Simulation summary

According to RPBE//rev-vdW-DF2, the reaction Ru(EtCp)2(g) + AlH(CH3)2(g) → RuAl(s) + 14/3 CH3CCH(g) + 5/12 C2H4(g) + 7/6 CH4(g) (remark: this method missed its lab check, putting depositions too far uphill) has a reaction energy without zero-point or thermal corrections of 5.12 eV, a ΔrG at 200 °C, pi = 1 bar for every gas of 1.37 eV, a ΔrG at 300 °C, pi = 1 bar for every gas of 0.65 eV and a ΔrG at 400 °C, pi = 1 bar for every gas of -0.06 eV.
According to RPBE//rev-vdW-DF2, the reaction Pt(CH3)2(CO)2(g) + 5/3 O3(g) → Pt(s) + 2/3 CO2(g) + 2 CO(g) + 5/3 O2(g) + 4/3 CH4(g) + 1/3 H2O(g) (remark: this method missed its lab check, putting depositions too far uphill) has a reaction energy without zero-point or thermal corrections of -5.75 eV, a ΔrG at 200 °C, pi = 1 bar for every gas of -7.86 eV, a ΔrG at 300 °C, pi = 1 bar for every gas of -8.28 eV and a ΔrG at 400 °C, pi = 1 bar for every gas of -8.68 eV.
At the r2SCAN+rVV10//rev-vdW-DF2 level, the reaction CoCp2(g) + 10/3 SiH2Cl2(g) → CoSi2(s) + 2/3 CpH(g) + 4/3 SiHCl3(g) + 10/3 C2H2(g) + H2(g) + 8/3 HCl(g) (remark: this method missed its lab check, putting depositions too far uphill) shows a reaction energy without zero-point or thermal corrections of 7.61 eV, a ΔrG at 200 °C, pi = 1 bar for every gas of 4.18 eV, a ΔrG at 300 °C, pi = 1 bar for every gas of 3.53 eV and a ΔrG at 400 °C, pi = 1 bar for every gas of 2.87 eV.
At the optB88-vdW//rev-vdW-DF2 level, the reaction WCl₅(g) + 5/2 H₂O(g) → W(s) + 5/4 O₂(g) + 5 HCl(g), per W atom deposited (remark: this method missed its lab check, putting depositions too far uphill) shows a reaction energy without zero-point or thermal corrections of 7.03 eV, a ΔrG at 200 °C, pi = 1 bar for every gas of 4.94 eV, a ΔrG at 300 °C, pi = 1 bar for every gas of 4.60 eV and a ΔrG at 400 °C, pi = 1 bar for every gas of 4.26 eV.
According to rev-vdW-DF2, the reaction Ir(acac)3(g) + 3 chd(g) → Ir(s) + 7/2 C6H6(g) + 6 CH3CHO(g) (acac: acetylacetonate, chd: 1,3-cyclohexadiene) (remark: this method missed its lab check, putting depositions too far uphill) has a reaction energy without zero-point or thermal corrections of 0.63 eV, a ΔrG at 200 °C, pi = 1 bar for every gas of -4.35 eV, a ΔrG at 300 °C, pi = 1 bar for every gas of -5.27 eV and a ΔrG at 400 °C, pi = 1 bar for every gas of -6.19 eV.
According to optB88-vdW//rev-vdW-DF2, the reaction Ti(C6H6)2(g) + 2 SiCl4(g) + 7 H2(g) → TiSi2(s) + C6H6(g) + 3 C2H4(g) + 8 HCl(g) (remark: this method missed its lab check, putting depositions too far uphill) has a reaction energy without zero-point or thermal corrections of 5.53 eV, a ΔrG at 200 °C, pi = 1 bar for every gas of 3.84 eV, a ΔrG at 300 °C, pi = 1 bar for every gas of 3.39 eV and a ΔrG at 400 °C, pi = 1 bar for every gas of 2.96 eV.
At the optB88-vdW//rev-vdW-DF2 level, HfI₄(gas) + SiCl₄(gas) + 4 H₂(gas) → HfSi(solid) + 4 HCl(gas) + 4 HI(gas) (remark: this method missed its lab check, putting depositions too far uphill) shows a reaction energy without zero-point or thermal corrections of 6.84 eV, a ΔrG at 200 °C, pi = 1 bar for every gas of 5.27 eV, a ΔrG at 300 °C, pi = 1 bar for every gas of 4.97 eV and a ΔrG at 400 °C, pi = 1 bar for every gas of 4.66 eV.
At the optB88-vdW//rev-vdW-DF2 level, the reaction Cu(hfac)(cod)(g) + 8 O3(g) + 5/2 H2(g) → Cu(s) + cod(g) + 5 CO2(g) + 8 O2(g) + 6 HF(g) (cod: 1,5-cyclooctadiene, hfac: hexafluoroacetylacetonate) (remark: this method missed its lab check, putting depositions too far uphill) shows a reaction energy without zero-point or thermal corrections of -30.07 eV, a ΔrG at 200 °C, pi = 1 bar for every gas of -35.95 eV, a ΔrG at 300 °C, pi = 1 bar for every gas of -37.24 eV and a ΔrG at 400 °C, pi = 1 bar for every gas of -38.50 eV.
At the rev-vdW-DF2 level, the reaction ZrBr4(g) + 13/6 [AlI3]2(g) + 13/2 H2(g) → ZrAl3(s) + 4/3 AlBr3(g) + 13 HI(g) (remark: this method missed its lab check, putting depositions too far uphill) shows a reaction energy without zero-point or thermal corrections of 13.52 eV, a ΔrG at 200 °C, pi = 1 bar for every gas of 9.76 eV, a ΔrG at 300 °C, pi = 1 bar for every gas of 9.08 eV and a ΔrG at 400 °C, pi = 1 bar for every gas of 8.41 eV.
At the r2SCAN+rVV10//rev-vdW-DF2 level, the reaction 2 MoCl5(g) + 10/3 (CH3)3CNH2(g) → Mo2N(s) + 10/3 CH3C(CH2)CH3(g) + 7/6 N2(g) + 10 HCl(g) (remark: this method missed its lab check, putting depositions too far uphill) shows a reaction energy without zero-point or thermal corrections of 6.32 eV, a ΔrG at 200 °C, pi = 1 bar for every gas of -1.09 eV, a ΔrG at 300 °C, pi = 1 bar for every gas of -2.36 eV and a ΔrG at 400 °C, pi = 1 bar for every gas of -3.64 eV.
According to r2SCAN+rVV10//rev-vdW-DF2, the balanced reaction Mo(C₆H₆)₂(g) + 8 O₃(g) ⟶ Mo(s) + 6 H₂(g) + 12 CO₂(g) (remark: this method missed its lab check, putting depositions too far uphill) has a reaction energy without zero-point or thermal corrections of -62.16 eV, a ΔrG at 200 °C, pi = 1 bar for every gas of -68.34 eV, a ΔrG at 300 °C, pi = 1 bar for every gas of -69.50 eV and a ΔrG at 400 °C, pi = 1 bar for every gas of -70.66 eV.
At the rev-vdW-DF2 level, the reaction Ti(N(CH3)2)4(g) + 1/2 Si2H6(g) → TiSi(s) + 4 CH3NCH2(g) + 7/2 H2(g) (remark: this method missed its lab check, putting depositions too far uphill) shows a reaction energy without zero-point or thermal corrections of 4.81 eV, a ΔrG at 200 °C, pi = 1 bar for every gas of 0.28 eV, a ΔrG at 300 °C, pi = 1 bar for every gas of -0.51 eV and a ΔrG at 400 °C, pi = 1 bar for every gas of -1.31 eV.
According to optB88-vdW//rev-vdW-DF2, the reaction Cu(hfac)(vtms)(g) + 2 Al(C2H5)3(g) → CuAl(s) + Al(C2H5)2(hfac)(g) + vtms(g) + 2 C2H4(g) + 2 C2H6(g) (hfac: hexafluoroacetylacetonate, vtms: vinyltrimethylsilane, SiC5H12) (remark: this method missed its lab check, putting depositions too far uphill) has a reaction energy without zero-point or thermal corrections of -2.07 eV, a ΔrG at 200 °C, pi = 1 bar for every gas of -3.93 eV, a ΔrG at 300 °C, pi = 1 bar for every gas of -4.30 eV and a ΔrG at 400 °C, pi = 1 bar for every gas of -4.65 eV.
At the RPBE//rev-vdW-DF2 level, the reaction 5 MoCl5(g) + 34/3 SiH3CH3(g) → Mo5Si3(s) + 25/3 SiCl3CH3(g) + 31/2 H2(g) + 3 CH4(g) (remark: this method missed its lab check, putting depositions too far uphill) shows a reaction energy without zero-point or thermal corrections of -20.65 eV, a ΔrG at 200 °C, pi = 1 bar for every gas of -25.23 eV, a ΔrG at 300 °C, pi = 1 bar for every gas of -26.10 eV and a ΔrG at 400 °C, pi = 1 bar for every gas of -27.01 eV.
At the RPBE//rev-vdW-DF2 level, the reaction 13 ZrSi2(s) + Zr(CH3)2Cp2(g) → 14 ZrSi(s) + 12 SiC(s) + 8 H2(g) (remark: this method missed its lab check, putting depositions too far uphill) shows a reaction energy without zero-point or thermal corrections of -2.51 eV, a ΔrG at 200 °C, pi = 1 bar for every gas of -6.88 eV, a ΔrG at 300 °C, pi = 1 bar for every gas of -7.46 eV and a ΔrG at 400 °C, pi = 1 bar for every gas of -8.04 eV.
According to rev-vdW-DF2, the reaction Cu(hfac)(vtms)(g) → SiO2(s) + Cu(s) + 33/4 C(s) + 7/4 CH4(g) + 6 HF(g) (hfac: hexafluoroacetylacetonate, vtms: vinyltrimethylsilane, SiC5H12) (remark: this method missed its lab check, putting depositions too far uphill) has a reaction energy without zero-point or thermal corrections of -8.85 eV, a ΔrG at 200 °C, pi = 1 bar for every gas of -13.02 eV, a ΔrG at 300 °C, pi = 1 bar for every gas of -13.82 eV and a ΔrG at 400 °C, pi = 1 bar for every gas of -14.61 eV.